Calculated properties

Crystal; Theory; Remark; Result
one Mo atom on a substrate-free 1T-SnS2 single layer with an isolated S vacancy in the upper atomic plane of S; r2SCAN+rVV10; "this method missed its lab check; may not be converged"; "transition-state energy for penetration relative to the free atom -3.55 eV; energy relative to bulk Mo at the transition state for passing through 2.44 eV; energy at the through-sheet saddle point with respect to an adatom on the defect-free sheet 0.20 eV"
one Cl atom on free-standing monolayer h-BN with a single B vacancy whose 3 rim atoms are replaced by O; RPBE-D3(0) on r2SCAN+rVV10 geometries; "r2SCAN+rVV10 missed the one such barrier measured; bonds of the sheet break open; partly strain, at r2SCAN+rVV10's lattice constant"; "transition-state energy for permeation relative to the free atom 2.78 eV; energy at the penetration saddle point, ½ Cl2 reference 4.08 eV; relative energy of the penetration transition state, pristine-sheet adatom reference 3.39 eV"
one Nb atom on free-standing monolayer 1T-TiS2 with one S vacancy in the upper face; HSE06+rVV10 on r2SCAN+rVV10 geometries; the same calculation in r2SCAN+rVV10 missed its lab check; "transition-state energy for penetration relative to the free atom -3.99 eV; energy at the through-sheet saddle point with respect to an adatom on the defect-free sheet 1.42 eV"
one Cl atom on free-standing graphene with a divacancy whose 4 rim atoms are replaced by N; HSE06-D3(BJ) on r2SCAN+rVV10 geometries; "r2SCAN+rVV10 missed the one such barrier measured; partly strain, at r2SCAN+rVV10's lattice constant"; "transition-state energy for permeation relative to the free atom 2.70 eV; energy at the penetration saddle point, ½ Cl2 reference 4.02 eV; relative energy of the penetration transition state, pristine-sheet adatom reference 3.38 eV"